Calculated properties

Q: What does transition-state theory on r2SCAN+rVV10 give for the etch step (*O)2Si(CH3)2 + HF(g) → (*O)SiF(CH3)2 + *OH (HF breaking the Si-O back bond) on amorphous SiO₂ with 4.1 × 10¹⁴ Si-CH₃ groups/cm² (at the Si that starts bonded to O at 1.64, O at 1.65, C at 1.84 and C at 1.85 Å, whose 1.65 Å bond breaks, 1.45 nm² cell) (remark: this method missed its lab check on barriers; may include the release of crowding strain; one patch of a glass that a learned potential made; one site of one small amorphous model)?
A: The log10 of the rate of crossing the barrier in s⁻¹ (from the gas at 1 Torr, per free site, 25 °C) is -11.7, the log10 of the rate of crossing the barrier in s⁻¹ (from the gas at 1 Torr, per free site, 250 °C) is -5.6, the log10 of the rate of crossing the barrier in s⁻¹ (from the gas at 1 Torr, per free site, 600 °C) is -2.3, the log10 of the rate constant of crossing the barrier in s⁻¹ (from the adsorbed state, 25 °C) is -9.2, the log10 of the rate constant of crossing the barrier in s⁻¹ (from the adsorbed state, 250 °C) is -0.3 and the log10 of the rate constant of crossing the barrier in s⁻¹ (from the adsorbed state, 600 °C) is 4.4.

Task: estimate the transition-state theory on r2SCAN+rVV10 result for the reaction SbH3(g) → SbH2* + H* (dissociative adsorption) at the two atoms of one dimer (bare Ge and bare Ge) on hydrogen-passivated (2×1) reconstruction of the silicon (001) surface, outside the reaction site (2.36 nm² cell) (remark: this method missed its lab check on barriers).
Answer: log10 of the rate of crossing the barrier in s⁻¹ (from the gas at 1 Torr, per free site, 400 °C) 3.7, log10 of the rate of crossing the barrier in s⁻¹ (from the gas at 1 Torr, per free site, 600 °C) 3.4, log10 of the rate of crossing the barrier in s⁻¹ (from the gas at 1 Torr, per free site, 800 °C) 3.2, log10 of the rate of crossing the barrier in s⁻¹ (from the gas at 1 Torr, per free site, 1000 °C) 3.1, log10 of the rate constant of crossing the barrier in s⁻¹ (from the adsorbed state, 400 °C) 8.9 and log10 of the rate constant of crossing the barrier in s⁻¹ (from the adsorbed state, 600 °C) 9.6

Task: estimate the transition-state theory on r2SCAN+rVV10 result for the etch step (*Si)3SiH + MeOH(g) → (*Si)3Si(OCH3) + H2(g) (MeOH replacing H) on Si(111), with one H on each top Si atom (1.15 nm² cell) (remark: this method missed its lab check on barriers).
Answer: log10 of the rate of crossing the barrier in s⁻¹ (from the gas at 1 Torr, per free site, 25 °C) -18.9, log10 of the rate of crossing the barrier in s⁻¹ (from the gas at 1 Torr, per free site, 250 °C) -10.2, log10 of the rate of crossing the barrier in s⁻¹ (from the gas at 1 Torr, per free site, 600 °C) -5.3, log10 of the rate constant of crossing the barrier in s⁻¹ (from the adsorbed state, 25 °C) -11.2 and log10 of the rate constant of crossing the barrier in s⁻¹ (from the adsorbed state, 250 °C) -1.6

Q: What does transition-state theory on RPBE//r2SCAN+rVV10 give for the reaction SiH4(g) → SiH3* + H* (dissociative adsorption) at neighbouring atoms of two dimers in one row (bare Ge and bare Ge) on clean Ge(001)-(2×1) surface (2.56 nm² cell) (remark: r2SCAN+rVV10 missed its lab check on barriers; a lower path may exist)?
A: The log10 of the rate of crossing the barrier in s⁻¹ (from the gas at 1 Torr, per free site, 300 °C) is -3.4, the log10 of the rate of crossing the barrier in s⁻¹ (from the gas at 1 Torr, per free site, 400 °C) is -2.5 and the log10 of the rate of crossing the barrier in s⁻¹ (from the gas at 1 Torr, per free site, 500 °C) is -1.7.